Calculations on the cesium yttrium cadmium selenide CsYCdSe3 [Cmcm] with DFT-r2SCAN yield a cohesive energy E_coh of 3.86 eV/atom.

Calculations on C15 LaRu2 with revPBE+D3 yield a heat of formation of -0.07 eV/atom.